DFT results

| compound | symmetry | system | theory | remark | result |
|---|---|---|---|---|---|
| HfZrO4 | Cmmm | Au on Hf's site | HSE06 | - | shortest Au–O bond length, q = -3 2.05 Å; Δr(Au) from the lattice site, q = -3 1.03 Å |
| non-crystalline SiO2 carrying 4.1 OH per nm² of surface | - | Cl atom (bonded to B; accepting an H bond from O; one of 3 alike) of intact adsorbed BCl3, coverage 0.69 × 10¹⁴ cm⁻² | PBEsol ΔSCF on r2SCAN+rVV10 geometries | its lab check passed, but had no case like this; one small patch, and a learned potential made the glass; the surface is metastable, as it has a lower form | chlorine 2p3/2 ionisation energy referred to the adsorbate-free surface's vacuum level after calibration against a single measured line 205.15 eV |
| cleavage of the Si–O bond in Si(CH3)3-OSiH3, a molecular model of low-k organosilicate glass, by the OH⁻ ion in water | - | 3 extra explicit H2O, [etchant] = 1 M, associative pathway | DLPNO-CCSD(T)/CBS//B3LYP-D4 plus ωB97M-V/SMD solvation | this method missed its lab check | G_rel of the reactant complex (RC) at 25 °C, with the infinitely separated reactants set to zero 37.8 kJ/mol; Gibbs free energy of the first transition state (Si-O bond formation) relative to the separated reactants at 25 °C 76.5 kJ/mol; ΔG(separated reactants → intermediate adduct) at 25 °C 66.5 kJ/mol; ΔG(isolated reactants → transition state 2) for cleavage of the Si–O bond at 25 °C 70.3 kJ/mol; free energy of the product complex with respect to the isolated reactants at 25 °C 2.3 kJ/mol |
| aniline adsorbed on Ge(100)-(2×1), with one H on each dimer atom | - | not dissociated, surface concentration 0.78E14 cm-2 | RPBE-D3//r2SCAN+rVV10 | not checked against measurements | E_ad (negative values indicate attraction to the surface) -0.39 eV |
| CH3C* dissociation to CH2C* + H* on the IrAl(110) surface exposing both Al and Ir | - | - | RPBE//rev-vdW-DF2 | - | forward activation barrier from the adsorbed reactant 1.09 eV |
| gaseous ZrCl3(NEtMe)⁻ | - | doublet, anion of: trichloro(ethylmethylamido)zirconium | ωB97X-D3(BJ) | - | ZPE correction 3.069 eV |
| polar orthorhombic (Pca21) HfO2 with Ca on 3.12% of the cation sites and Nb on 6.25% of the cation sites | - | stress-free, one quasi-random Hf29Nb2CaO64 cell | LDA | not checked against measurements | Hill bulk modulus, B_H 231 GPa; Hill shear modulus, G_H 117 GPa |
| amorphous In-Ga-Zn-O (In:Ga:Zn = 2:1:1) | - | Ga atom (bonded to 4 O; 2.93 Å from the defect) at interstitial H (charge -1; as H on metal; nearest metals Ga at 1.6 Å, In at 2.1 Å, Ga at 2.9 Å, Ga at 3.3 Å and Ga at 3.7 Å) | r²SCAN | such values missed their lab check; a learned potential made the glass; usually not the lowest form at this charge; includes a lasting rearrangement of the glass | ⁷¹Ga quadrupole coupling constant (C_Q) -25.4 MHz; asymmetry parameter η of the electric field gradient tensor 0.57 |
| wurtzite ZnO with 2.08% of the anions replaced by S | - | no external stress, supercell composition Zn48O47S, one polar domain | r²SCAN | the same calculation in r2SCAN+rVV10 missed its lab check | d33 11.4 pm/V; d31 -5.7 pm/V; d15 -12.9 pm/V; d33,f (clamped film, along c) 5.67 pm/V |
| a-GaZnO (Ga:Zn = 1:5) | - | Zn atom (bonded to 4 O at 1.94 to 2.15 Å), pristine, quenched model 1 | r²SCAN | such values missed their lab check; a learned potential made the glass | nuclear quadrupole coupling constant C_Q of ⁶⁷Zn 20.9 MHz; asymmetry parameter η of the electric field gradient tensor 0.49 |
| H⁻ production by DEA to gas-phase SbHBr with SbBr as the neutral fragment | - | - | CCSD(T)//ωB97X-D3(BJ) | not checked against measurements | thermochemical reaction threshold ΔE(0 K) 1.75 eV |
| I scission step SiI3OC(CH3)(CHC(CH3)(O))* → SiI2OC(CH3)(CHC(CH3)(O))* + I* on the Co/Si termination of CoSi(100) | - | - | harmonic transition-state theory on RPBE//rev-vdW-DF2 | - | log10 of the probability of reaction per surface impingement from the gas at 300 °C -5.5 |
| C2H5(ads) → CH3(ads) + CH2(ads) on hexagonal MoSi2(10-11) (Si termination) | - | - | r2SCAN+rVV10//rev-vdW-DF2 | the same calculation in rev-vdW-DF2 missed its lab check | forward activation barrier from the adsorbed reactant 2.18 eV |
| reaction 2 NiCp2(g) + Si2H6(g) → Ni2Si(s) + cyclo[CH(SiH3)CHCHCHCH](g) + 3 CpH(g) | - | - | r2SCAN+rVV10//rev-vdW-DF2 | this method missed its lab check, putting depositions too far uphill | electronic contribution to the reaction energy -2.99 eV; reaction Gibbs energy at 200 °C with all gaseous species at partial pressures of 1 bar -3.47 eV; reaction Gibbs energy at 300 °C with all gaseous species at partial pressures of 1 bar -3.60 eV; reaction Gibbs energy at 400 °C with all gaseous species at partial pressures of 1 bar -3.72 eV |
| isolated neutral Ir–Tl atom pair | - | lowest state found, E(AB) − E(A) − E(B) | scalar-relativistic MP2 | not checked against measurements; lacks spin-orbit coupling, which matters here; less sure, as one determinant describes the pair poorly | potential energy of interaction with the atoms 1.8 Å apart 7.944 eV; potential energy of interaction with the atoms 2.2 Å apart -0.934 eV |
| SiGe (F-43m) with Bi replacing 1.56% of the Si atoms (3.7×10²⁰ cm⁻³) | - | ordered alloy phase, periodic dopants in the neutral charge state, undoped r2SCAN lattice vectors, spin-orbit effects omitted | HSE06 on r2SCAN geometries | not checked against measurements | number of delocalised electrons contributed per dopant 1; calculated band gap of the pristine host 1.092 eV |